crystal, case, functional, remark, overall Bader (AIM) charge on the atoms of gas-phase origin at the TS geometry [e], overall Bader (AIM) charge on the atoms of gas-phase origin with the products adsorbed on the surface [e]
bare GaAs(110), "etch step *AsH + HF(g) → F (on 1 Ga) + *AsH-H (HF splitting its H-F bond; once the site has reacted with 1 HF), 1.35 nm² cell", r²SCAN+rVV10, charges from the smooth valence density, -0.43, -0.96